First-principles data

AlHg2AgTe4 (I-42m, #121); r²SCAN, on the structure from HSEsol; electronic permittivity in r2SCAN: 10.32